First-principles data

According to LDA, N-site Se in Ga4NP2As (Pm, No. 6) (substitution level 1/4) (remark: doubtful: it includes the strain energy of another functional's geometry) has an energy of substitution of -0.30 eV.
According to r2SCAN+SOC, Ta substituting for Sc in Sc2Pd4ZnIn (R-3m) (1 in 8) (remark: doubtful: it includes the strain energy of another functional's geometry) has an energy of substitution of 1.93 eV.
At the r²SCAN level, Ag-site Pb (next to 5 Ag and 7 Au) in Au7Ag5 (C2/m, No. 12) (substitution level 1/15) shows an energy of substitution of 0.58 eV.
At the PET-OMat-S+D3(BJ) (machine-learned potential) level, Cd-site Ga (site 2 of 2) in Mg3Cd2HgS6 (Cm, No. 8) (substitution level 1/6) shows an energy of substitution of 0.10 eV.
According to HSE, Al-site Mg (site 2 of 6) in GaAl6NP6 (Cm, No. 8) (substitution level 1/18) (remark: doubtful) has an energy of substitution of 1.75 eV.
At the GGA-PBEsol level, Bi substituting for W in hP12-WB2 (P63/mmc) (1 in 16) shows an energy of substitution of 7.43 eV.
According to HSE, O-site B (site 1 of 2) in 6H-BaFeO3 (P6_3/mmc, No. 194) (substitution level 1/18) (remark: doubtful: the cell isn't fully relaxed) has an energy of substitution of -2.31 eV.
According to MACE-MPA-0 (machine-learned potential), K substituting for Cs in CsRbH2 (P4/mmm) (1 in 8) has an energy of substitution of 0.12 eV.
At the GGA-PBEsol level, O-site N in NaPt3O4 (Pm-3n, No. 223) (substitution level 1/16) shows an energy of substitution of 2.18 eV.
At the HSE level, Zn-site Al in ZnNi2Se4 (I4_1/amd, No. 141) (substitution level 1/4) (remark: doubtful: it includes the strain energy of another functional's geometry) shows an energy of substitution of -0.42 eV.
At the r²SCAN level, Si-site Al in Ag4Si (Cc, No. 9) (substitution level 1/6) (remark: doubtful) shows an energy of substitution of 0.04 eV.
At the PET-OMat-S+D3(BJ) (machine-learned potential) level, Ga-site Pb (site 1 of 8) in Ga8TeSe4S3 (P3m1, No. 156) (substitution level 1/24) shows an energy of substitution of 1.40 eV.
At the r²SCAN level, In substituting for Pd (site 2 of 3) in Pd5AuAl6 (P2/m) (1 in 20) (remark: doubtful) shows an energy of substitution of 2.80 eV.
At the MACE-MPA-0 (machine-learned potential) level, Ti-site Zn in B11 TiAu (P4/nmm, No. 129) (substitution level 1/16) shows an energy of substitution of 0.92 eV.
At the PET-OMat-S+D3(BJ) (machine-learned potential) level, Mg substituting for Zn (site 1 of 3) in Hg2Zn3Se3Te2 (Cm) (1 in 9) shows an energy of substitution of -0.80 eV.
At the GGA-PBEsol level, Zn substituting for Pd (5-fold site) in Ba2PtPd3Ga4 (C222) (1 in 9) shows an energy of substitution of 0.94 eV.